Computed values

Ta9Sn2Pb in C2/m by HSE06 -> lowest ω_opt(Γ) (< 0 if imaginary) -28.20 cm⁻¹